Computed values

| compound | symmetry | functional | result |
|---|---|---|---|
| barium gold oxide Ba3Au2O6 | C2/m, #12 | DFT (r2SCAN) | calculated band gap Eg 1.84 eV |
| silver iridium niobium sulfide Ag3IrNb2S6 | R-3m, #166 | r²SCAN+rVV10 | electron effective mass for density of states calculations 4.22 mₑ; minimum directional electron effective mass 0.37 mₑ; electron effective mass in the heaviest direction 0.65 mₑ; energy separation to the next conduction band at the CBM 0.77 eV; hole density-of-states effective mass 2.12 mₑ; mh* along the lightest direction 0.43 mₑ |
| BeBrCl | C2/m | r²SCAN+rVV10 | crystal density 2.86 g/cm³; energy relative to competing phases 11 meV atom⁻¹; atomisation energy per atom 3.64 eV atom⁻¹ |
| Na32PdO15 | P4/mmm | DFT (r2SCAN) | formation energy from the elements -1.23 eV atom⁻¹ |
| LiIO2F2 | P21, #4 | r²SCAN+rVV10 | atomic volume 13.5 Å3/atom |
| BaAgPb intermetallic | P-6m2, #187 | DFT (r2SCAN) | bulk resistivity at room temperature 69.3 micro-ohm cm |
| ordered InTe0.25Se0.75 | P3m1, #156 | r²SCAN+rVV10 | electron effective mass for density of states calculations 0.12 mₑ; minimum directional electron effective mass 0.09 mₑ; electron effective mass in the heaviest direction 0.15 mₑ; energy separation to the next conduction band at the CBM 1.16 eV; hole density-of-states effective mass 0.68 mₑ; mh* along the lightest direction 0.11 mₑ |
| CaMg2 intermetallic | Fd-3m, #227 | phonons alone in PBEsol, at 300 K | electron mean free path at room temperature 13.6 nm |